Calculated properties

We ran PBEsol ΔSCF on r²SCAN geometries on P on Ge's site next to a vacancy of Ge in diamond-cubic Ge (Fd-3m) (at the measured lattice, charge -1, atom: Ge with 3 Ge at 2.50 to 2.51 Å, 2.0 Å from the defect) (remark: such values missed their lab check; the ground state's spin is unsure; one k-point can split like atoms by about 0.3 eV) and found that its core-level Ge 2p binding-energy shift (relative to the perfect crystal) is -0.83 eV.